DFT-PBEsol gives intermetallic Ti2PtCuAl2 [P-6m2] a c33 of 199.9 GPa, a c44 of 45.09 GPa, a Drude plasma energy ħω_p averaged over directions of 4.070 eV, a ħω_p,ab of 2.481 eV, a c-axis unscreened plasma energy of 6.115 eV and a (ρλ)_avg over directions of 10.06 10⁻¹⁶ Ω m².
DFT-PBEsol predicts that intermetallic ZrVPb [I4/mmm] has a c33 of 190.2 GPa, a c44 of 49.55 GPa and a ν (Hill average) of 0.340.
DFT-PBEsol gives the cesium indium sulfide CsInS2 [R-3m] a c33 of 89.81 GPa, a c44 of 22.89 GPa, a ν (Hill average) of 0.295, a longitudinal wave velocity of the polycrystalline aggregate of 3.923 km/s, a shear sound speed (polycrystalline) of 2.115 km/s and a Debye temperature derived from elastic moduli of 236.5 K.
DFT-r2SCAN predicts that the lutetium scandium nitride LuSc3N4 [P4/mmm] has a c33 of 416.2 GPa, a c44 of 168.5 GPa, a ν (Hill average) of 0.184, a longitudinal wave velocity of the polycrystalline aggregate of 8.140 km/s, a shear sound speed (polycrystalline) of 5.066 km/s and a Debye temperature derived from elastic moduli of 726.4 K.
DFT-r2SCAN predicts that the cadmium zinc telluride CdZn6Te7 [R3m] has a c33 of 91.49 GPa, a c44 of 19.73 GPa, a ν (Hill average) of 0.294, a longitudinal wave velocity of the polycrystalline aggregate of 3.732 km/s, a shear sound speed (polycrystalline) of 2.014 km/s and a Debye temperature derived from elastic moduli of 216.7 K.
DFT-PBEsol predicts that the strontium indium hydride SrIn2H2 [P-3m1] has a c33 of 47.28 GPa, a c44 of 29.44 GPa, a ν (Hill average) of 0.207, a longitudinal wave velocity of the polycrystalline aggregate of 3.741 km/s, a shear sound speed (polycrystalline) of 2.274 km/s and a Debye temperature derived from elastic moduli of 281.5 K.
SG4 predicts that the scandium zirconium magnesium nitride ScZr2MgN [P4/mmm] has a c33 of 204.9 GPa, a c44 of 83.56 GPa, a ν (Hill average) of 0.223, a longitudinal wave velocity of the polycrystalline aggregate of 6.875 km/s, a shear sound speed (polycrystalline) of 4.104 km/s and a Debye temperature derived from elastic moduli of 516.7 K.
DFT-PBEsol gives the tin selenide Sn4Se5 [I4/m] a c33 of 96.24 GPa, a c44 of 10.89 GPa, a ν (Hill average) of 0.333, a longitudinal wave velocity of the polycrystalline aggregate of 3.386 km/s, a shear sound speed (polycrystalline) of 1.695 km/s and a Debye temperature derived from elastic moduli of 189.3 K.
DFT-HSE06 predicts that HfV2B6 [P6/mmm] has a c33 of 480.3 GPa, a c44 of 236.8 GPa, a ν (Hill average) of 0.164, a longitudinal wave velocity of the polycrystalline aggregate of 9.035 km/s, a shear sound speed (polycrystalline) of 5.727 km/s and a Debye temperature derived from elastic moduli of 921.6 K.
DFT-PBEsol predicts that the tungsten titanium nitride W4TiN5 [P-6m2] has a c33 of 756.7 GPa, a c44 of 152.5 GPa, a ν (Hill average) of 0.276, a longitudinal wave velocity of the polycrystalline aggregate of 6.726 km/s, a shear sound speed (polycrystalline) of 3.743 km/s and a Debye temperature derived from elastic moduli of 577.4 K.
DFT-PBEsol gives intermetallic Ru3Rh2Ag [P3m1] a c33 of 466.0 GPa, a c44 of 97.92 GPa, a Drude plasma energy ħω_p averaged over directions of 6.902 eV, a ħω_p,ab of 7.712 eV, a c-axis unscreened plasma energy of 4.894 eV and a (ρλ)_avg over directions of 5.506 10⁻¹⁶ Ω m².
DFT-HSE06 gives BaFeCoP2 [I-4m2] a c33 of 144.1 GPa, a c44 of 58.13 GPa, a ν (Hill average) of 0.214, a longitudinal wave velocity of the polycrystalline aggregate of 5.759 km/s, a shear sound speed (polycrystalline) of 3.474 km/s and a Debye temperature derived from elastic moduli of 442.5 K.
DFT-PBEsol gives intermetallic LaRh3Al2 [P6/mmm] a c33 of 264.3 GPa, a c44 of 71.40 GPa, a Drude plasma energy ħω_p averaged over directions of 5.349 eV, a ħω_p,ab of 3.564 eV, a c-axis unscreened plasma energy of 7.774 eV and a (ρλ)_avg over directions of 10.88 10⁻¹⁶ Ω m².
DFT-HSE06 predicts that the molybdenum nickel silicide Mo2NiSi2 [P4/mbm] has a c33 of 305.6 GPa, a c44 of 130.4 GPa, a ν (Hill average) of 0.310, a longitudinal wave velocity of the polycrystalline aggregate of 7.012 km/s, a shear sound speed (polycrystalline) of 3.676 km/s and a Debye temperature derived from elastic moduli of 519.3 K.
DFT (LDA) gives PbGe2Si5 [P3m1] a c33 of 160.7 GPa, a c44 of 37.97 GPa, a ν (Hill average) of 0.274, a longitudinal wave velocity of the polycrystalline aggregate of 5.317 km/s, a shear sound speed (polycrystalline) of 2.968 km/s and a Debye temperature derived from elastic moduli of 352.1 K.
HSEsol predicts that intermetallic WPtAg [P4/nmm] has a c33 of 294.3 GPa, a c44 of 71.34 GPa, a ν (Hill average) of 0.338, a longitudinal wave velocity of the polycrystalline aggregate of 4.290 km/s, a shear sound speed (polycrystalline) of 2.123 km/s and a Debye temperature derived from elastic moduli of 284.2 K.
DFT-PBEsol predicts that Nb3AlCN [P-3m1] has a c33 of 353.0 GPa, a c44 of 152.3 GPa, a ν (Hill average) of 0.263, a longitudinal wave velocity of the polycrystalline aggregate of 7.349 km/s, a shear sound speed (polycrystalline) of 4.168 km/s and a Debye temperature derived from elastic moduli of 586.0 K.
DFT-PBEsol gives Li2Hg2PSb [R3m] a c33 of 91.49 GPa, a c44 of 23.53 GPa, a ν (Hill average) of 0.299, a longitudinal wave velocity of the polycrystalline aggregate of 3.302 km/s, a shear sound speed (polycrystalline) of 1.767 km/s and a Debye temperature derived from elastic moduli of 211.7 K.
PBEsol+D3 gives Sb3O4Br [P4/mmm] a c33 of 99.21 GPa, a c44 of 38.91 GPa, a ν (Hill average) of 0.273, a longitudinal wave velocity of the polycrystalline aggregate of 4.696 km/s, a shear sound speed (polycrystalline) of 2.624 km/s and a Debye temperature derived from elastic moduli of 344.4 K.
rVV10 predicts that HfZr2Se3Te3 [P3m1] has a c33 of 43.73 GPa, a c44 of 12.02 GPa and a ν (Hill average) of 0.240.
DFT-PBEsol gives the indium gallium aluminum nitride InGaAlN3 [P3m1] a c33 of 360.4 GPa, a c44 of 66.85 GPa, a ν (Hill average) of 0.289, a theoretical Vickers hardness (H_v, empirical model) of 12.44 GPa, a longitudinal wave velocity of the polycrystalline aggregate of 7.002 km/s and a shear sound speed (polycrystalline) of 3.811 km/s.
DFT-HSE06 gives V3MoN4 [P-6m2] a c33 of 1013 GPa, a c44 of 280.6 GPa, a ν (Hill average) of 0.195, a longitudinal wave velocity of the polycrystalline aggregate of 10.35 km/s, a shear sound speed (polycrystalline) of 6.368 km/s and a Debye temperature derived from elastic moduli of 1018 K.
DFT-HSE06 predicts that the hafnium zirconium boride HfZr2B6 [P6/mmm] has a c33 of 473.0 GPa, a c44 of 277.7 GPa, a ν (Hill average) of 0.121, a longitudinal wave velocity of the polycrystalline aggregate of 8.767 km/s, a shear sound speed (polycrystalline) of 5.757 km/s and a Debye temperature derived from elastic moduli of 869.6 K.
WC predicts that the sodium zinc gallium oxide NaZn2GaO4 [I-42m] has a c33 of 97.23 GPa, a c44 of 62.54 GPa, a maximum zone-centre phonon frequency ω_max of the modelled cell of 626.6 cm^-1, a ν (Hill average) of 0.377, a longitudinal wave velocity of the polycrystalline aggregate of 5.387 km/s and a shear sound speed (polycrystalline) of 2.392 km/s.